Computed values

r2SCAN+rVV10 gives CrCsP2Se2S5 [No. 5] an electron mass (along b) of 2.1 m_e, an electron mass (along a) of 6.7 m_e and an electron mass (normal to the ab plane) of 13 m_e.
r2SCAN meta-GGA predicts that Ga4CuIrSc2 [No. 38] has an electrons per atom (filled shells, Sc 3d) of 1.8, a band centre from the Fermi level (filled shells, Sc 3d) of -2.06 eV, an electrons per atom (filled shells, Ir 5d) of 8.1, a band centre from the Fermi level (filled shells, Ir 5d) of -2.92 eV, an electrons per atom (filled shells, Cu 3d) of 9.6 and a band centre from the Fermi level (filled shells, Cu 3d) of -3.69 eV.